With DFT (LDA), we obtain for the (11-20) surface of GaAlN2 [R3m] (6.3 Å film) a calculated direct band gap of 2.121 eV.
With r2SCAN+D3(BJ), we obtain for a sheet of ZrSSe [P3m1] (5 layers) a ⟨d<sub>NN</sub>⟩ of 2.605 Å, a geometric thickness (center to center of the outermost atoms) of 27.13 Å and an average interlayer spacing of 6.031 Å.
Calculations on ordered Hf<sub>0.5</sub>Zr<sub>0.5</sub>N [P-6m2, #187] with DFT-PBE (remark: doubtful) yield a Fermi velocity averaged over the Fermi surface of 4.774 10⁵ m/s.
With DFT-PBEsol, we obtain for Sb-site Pb in Bi<sub>2</sub>SbSe<sub>3</sub> [P-3m1, #164] (1 in 4) an energy of substitution of -0.70 eV.